Calculations on CaLa2Te3 (space group P-3m1) (strained +3.6% in shear between [0001] and [1-100]) with hybrid DFT (HSE06) yield a mean density of states in a window of roughly ±0.2 eV centred on E_F of 0.324 states/eV per atom, an E_strain of 5.681 meV atom⁻¹ and a shear stress σ_s of 1.536 GPa.